First-principles data

As4SeS4 [C2/c] by r2SCAN → density 3.39 g cm⁻³, formation energy ΔEcp relative to the most competing phases 31 meV/atom, cohesive energy (E_coh) 3.00 eV per atom
Hf2S (dihafnium sulfide) [P63/mmc] by r²SCAN+rVV10 → solar absorptance αs (flat surface) 53 %, Q_LSP (−ε′/ε″) at 633 nm 0.00, R(633 nm) 51 %, T_vis (daylight, 10 nm thick film) 25 %, absolute reflectance anisotropy between polarizations at 633 nm 14 points
Pd3Tl2S2 [R-3m] by PBEsol → resistivity ρ at 300 K 53.5 μΩ-cm
PbY2O2 [I4/mmm] by r²SCAN, from the Fermi surface → ⟨ωp⟩ 4.94 eV